interstitial H in amorphous InGaZnO4 of low density (5.24 g/cm³), mean over O sites bonded to 1 In + 1 Ga + 1 Zn | r²SCAN (remark: a learned potential made the glass; not checked against measurements) | energy relative to the mean O site, charge state +1: -0.07 eV